[vdW-DF3-opt2] Ba2PI (11-20) (space group R-3m), 11.7 Å film (remark: doubtful: it includes the strain energy of another functional's geometry): surface energy = 0.64 J m-2
[r²SCAN+SOC] Ta2Mo3 (space group P4/mmm), (001) surface, 8.0 Å film (remark: doubtful: it includes the strain energy of another functional's geometry): surface energy = 3.87 J m-2
[HSE06 hybrid DFT] Sb4Se3Te3 (010) (space group Immm), 12.1 Å film (remark: doubtful: it includes the strain energy of another functional's geometry): surface energy = 0.03 J m-2
[DFT (PBEsol)] USeTe (space group Pnma), (110) surface, 3.7 Å film: surface energy = 0.59 J m-2
[SevenNet-l3i5 (machine-learned potential)] BaAgP (11-20) (space group P6_3/mmc), 6.6 Å film: surface energy = 0.62 J m-2
[BEEF-vdW] NbCu2 (101) (space group I4/mmm), 10.5 Å film (remark: doubtful: it includes the strain energy of another functional's geometry): surface energy = 1.94 J m-2
[DFT (PBEsol)] CuIrS2 (100) (space group C2/m), 11.7 Å film: surface energy = 0.92 J m-2
[HSEsol] LaNbO4 (space group Cmc21), (110) surface, 7.6 Å film (remark: doubtful: it includes the strain energy of another functional's geometry): surface energy = 0.95 J m-2
[r2SCAN meta-GGA] CrSbSe (001) (space group P2_13), 9.4 Å film: surface energy = 0.71 J m-2
[DFT (PBEsol)] Cu4MnSe4 (space group I-42m), (001) surface, 11.1 Å film: surface energy = 0.69 J m-2
[DFT (PBEsol)] wurtzite GaP (space group P63mc), (11-20) surface, 5.7 Å film: surface energy = 0.83 J m-2 [experiment: GaP (zinc-blende, F-43m): surface energy = 1.9 J/m² ((110) face)]
[MACE-MPA-0 (machine-learned potential)] Ta2Nb5 (space group I4/mmm), (110) surface, 4.6 Å film: surface energy = 2.08 J m-2
[BEEF-vdW] MgZrCo (001) (space group Cmcm), 11.9 Å film (remark: doubtful: it includes the strain energy of another functional's geometry): surface energy = 1.61 J m-2
[HSE06 hybrid DFT] TaNbCrRu (110) (space group P4mm), 6.6 Å film (remark: doubtful: it includes the strain energy of another functional's geometry): surface energy = 2.58 J m-2
[DFT-LDA] barium silicofluoride (001) (space group Fm-3m), 12.8 Å film (remark: doubtful: it includes the strain energy of another functional's geometry): surface energy = 0.31 J m-2
[DFT (PBEsol)] Hf2N2Se (010) (space group Immm), 12.3 Å film: surface energy = 1.03 J m-2